DFT results

Task: estimate the PBE0-D3(BJ)//ωB97X-D3(BJ) result for the gas-phase electron-impact dissociative ionization RhH2Cl + e⁻ → H⁺ + RhHCl + 2e⁻ (remark: not checked against measurements; a species has a lower, rearranged form).
Answer: thermochemical threshold energy at 0 K 16.25 eV

Task: estimate the scalar-relativistic r2SCAN result for a pair of neutral Sn and I atoms in vacuum (interaction energy as a fraction of the bare internuclear repulsion, lowest state identified) (remark: not checked against measurements).
Answer: screening function (0.8 Å apart) 0.0159, screening function (0.9 Å apart) 0.0114, screening function (1 Å apart) 0.00809, screening function (1.1 Å apart) 0.00573, screening function (1.2 Å apart) 0.00411 and screening function (1.3 Å apart) 0.00297